[HSE06] diamond cubic Si (space group Fd-3m), K on Si's site, neutral, 1 unpaired electron, K relaxed off the site (remark: from a small supercell, whose images affect the defect strongly; rough, as an atom is too loosely held to be harmonic): minimum principal value of the onsite force-constant tensor Φ_ii of the potassium atom = 1.9 eV/Å², intermediate principal value of the onsite force-constant tensor Φ_ii of the potassium atom = 4.1 eV/Å², largest eigenvalue of the on-site force-constant matrix of K = 5.8 eV/Å²